## AlYC in No. 63
r2SCAN results
electronic density of states near the Fermi level (within about 0.2 eV): 0.122 states/eV per atom

## Sn2MnTe4 in C2/m
r2SCAN results
electronic density of states near the Fermi level (within about 0.2 eV): 0.340 states/eV per atom
spin polarization near the Fermi level: 6.69 %
largest atomic spin magnetic moment: 3.960 μ_B